{"compound": "ZnCd2Hg2Se2Te3", "space_group": "Cm, monoclinic", "method": "hybrid DFT (HSE06)", "mean distance from Cd to its 4 nearest neighbours [Å]": 2.800, "mean distance from Zn to its 4 nearest neighbours [Å]": 2.591}
{"compound": "NaAgCd2In2S6", "space_group": "Pm, monoclinic", "method": "DFT (PBEsol)", "mean distance from Cd to its 4 nearest neighbours [Å]": 2.528}
{"compound": "ordered Cd0.5Hg0.5S", "space_group": "Cmmm, orthorhombic", "method": "DFT (r2SCAN)", "mean distance from Cd to its 4 nearest neighbours [Å]": 2.555}
{"compound": "ordered Zn0.5Cd0.5Se", "space_group": "Pmn2_1, orthorhombic", "method": "hybrid DFT (HSE06)", "mean distance from Cd to its 4 nearest neighbours [Å]": 2.643}
{"compound": "BeCd3SeTe3", "space_group": "Cm, monoclinic", "method": "hybrid DFT (HSE06)", "mean distance from Cd to its 4 nearest neighbours [Å]": 2.778}
{"compound": "MgCdS2", "space_group": "Cm", "method": "DFT (PBEsol)", "mean distance from Cd to its 4 nearest neighbours [Å]": 2.525}
{"compound": "ordered Cd0.6Zn0.4S", "space_group": "Cm, monoclinic", "method": "hybrid DFT (HSE06)", "mean distance from Cd to its 4 nearest neighbours [Å]": 2.538}
{"compound": "La6Ru6Zn2Cd", "space_group": "Immm, orthorhombic", "method": "DFT (r2SCAN)", "mean distance from Cd to its 4 nearest neighbours [Å]": 2.827}
{"compound": "ZnCd3Ga2N2O4", "space_group": "P1", "method": "hybrid DFT (HSE06)", "mean distance from Cd to its 4 nearest neighbours [Å]": 2.230}
{"compound": "Mg3CdZnS3Se2", "space_group": "Cm, monoclinic", "method": "hybrid DFT (HSE06)", "mean distance from Cd to its 4 nearest neighbours [Å]": 2.570, "mean distance from Mg to its 4 nearest neighbours [Å]": 2.507}
{"compound": "Mg2CdHgSe4", "space_group": "Cm", "method": "DFT (r2SCAN)", "mean distance from Cd to its 4 nearest neighbours [Å]": 2.658, "mean distance from Hg to its 4 nearest neighbours [Å]": 2.680}
{"compound": "Gd3Pd3Cd2Sn", "space_group": "Amm2, orthorhombic", "method": "DFT (PBEsol)", "mean distance from Cd to its 4 nearest neighbours [Å]": 2.820}
{"compound": "Mg4CdHg5S2Se8", "space_group": "Pm, monoclinic", "method": "DFT (r2SCAN)", "mean distance from Cd to its 4 nearest neighbours [Å]": 2.639, "mean distance from Hg to its 4 nearest neighbours [Å]": 2.653}
{"compound": "Ba3Ag3Al2CdGe6", "space_group": "F222, orthorhombic", "method": "DFT (r2SCAN)", "mean distance from Cd to its 4 nearest neighbours [Å]": 2.797}
{"compound": "Cs2Zn7CdP2As4", "space_group": "Fmm2, orthorhombic", "method": "DFT (r2SCAN)", "mean distance from Cd to its 4 nearest neighbours [Å]": 2.672}
{"compound": "Mg2Zn2CdO5", "space_group": "Imm2", "method": "DFT (r2SCAN)", "mean distance from Cd to its 4 nearest neighbours [Å]": 2.196}